Computed values

InGa<sub>3</sub>Al<sub>2</sub>N<sub>6</sub> [Cm], +1.5% equibiaxial strain in (001) / PBE / lattice constant a: 17.15 Å / b: 3.285 Å / c lattice constant: 5.242 Å / volumetric mass density: 5.197 g/cm3 / mean nearest-neighbor separation: 1.952 Å / min. In–1NN distance: 2.124 Å
CeYCo<sub>6</sub>B<sub>4</sub> [P6/mmm], -3% equibiaxial strain in (0001) / PBEsol / lattice constant a: 4.807 Å / c lattice constant: 6.166 Å / volumetric mass density: 8.423 g/cm3 / mean nearest-neighbor separation: 2.190 Å / min. Y–1NN distance: 2.775 Å / distance from yttrium to the furthest atom in its first coordination sphere: 3.083 Å
SnSi4C3Ge2 [P3m1], at 10 GPa / PBEsol / lattice constant a: 3.363 Å / c lattice constant: 14.45 Å / volumetric mass density: 4.840 g/cm3 / mean nearest-neighbor separation: 1.973 Å / min. Si–1NN distance: 1.829 Å / distance from silicon to the furthest atom in its first coordination sphere: 2.006 Å
ZnGeO<sub>2</sub> [P4/nmm] / PBE / lattice constant a: 3.861 Å / c lattice constant: 8.256 Å / volumetric mass density: 4.587 g/cm3 / mean nearest-neighbor separation: 2.071 Å
Mg<sub>2</sub>LaNi<sub>9</sub> [R-3m], -0.5% equibiaxial strain in (0001) / PBEsol / lattice constant a: 4.810 Å / c lattice constant: 23.52 Å / volumetric mass density: 7.566 g/cm3 / mean nearest-neighbor separation: 2.482 Å / min. Ni–1NN distance: 2.367 Å / distance from nickel to the furthest atom in its first coordination sphere: 2.447 Å [expt.: unstrained Mg2LaNi9 (PuNi3 type, R-3m): a = 4.938, c = 23.836 Å; unstrained Mg2LaNi9 (R-3m): density 7.11 g/cm³]
HfSnSSe<sub>3</sub> [P3m1], at 4.5 gigapascals / PBE+D3(BJ) / lattice constant a: 3.664 Å / c lattice constant: 11.31 Å / volumetric mass density: 7.150 g/cm3 / mean nearest-neighbor separation: 2.623 Å / min. Se–1NN distance: 2.642 Å / distance from selenium to the furthest atom in its first coordination sphere: 2.663 Å
NiPtCuAl [F-43m] / PBE / lattice constant a: 5.946 Å / volumetric mass density: 10.88 g/cm3 / mean nearest-neighbor separation: 2.575 Å
rhombohedral TlInGeCl3I3 [R3m], biaxial ε∥ = -3%, (0001) plane / rev-vdW-DF2 / lattice constant a: 7.367 Å / c lattice constant: 17.74 Å / volumetric mass density: 5.250 g/cm3 / mean nearest-neighbor separation: 2.722 Å / min. Ge–1NN distance: 2.334 Å / distance from germanium to the furthest atom in its first coordination sphere: 2.334 Å
Ta<sub>2</sub>VSi<sub>6</sub> [C222] / PBEsol / lattice constant a: 4.671 Å / b: 8.184 Å / c lattice constant: 6.482 Å / volumetric mass density: 7.791 g/cm3 / mean nearest-neighbor separation: 2.516 Å
HfWN2 [P-6], +1.6% biaxial strain in the (0001) plane / PBE / lattice constant a: 5.338 Å / c lattice constant: 5.811 Å / volumetric mass density: 13.56 g/cm3 / mean nearest-neighbor separation: 2.120 Å / min. W–1NN distance: 2.037 Å / distance from tungsten to the furthest atom in its first coordination sphere: 2.171 Å
Na<sub>2</sub>Mn<sub>2</sub>AsSb [P4mm], -2.25% equibiaxial strain in (001) / PBEsol / lattice constant a: 4.069 Å / c lattice constant: 7.368 Å / volumetric mass density: 4.799 g/cm3 / mean nearest-neighbor separation: 2.706 Å / min. As–1NN distance: 2.486 Å / distance from arsenic to the furthest atom in its first coordination sphere: 2.486 Å
Y<sub>11</sub>Mn<sub>4</sub>In<sub>9</sub> [Cmmm] / PBE / lattice constant a: 14.63 Å / b: 21.97 Å / c lattice constant: 3.694 Å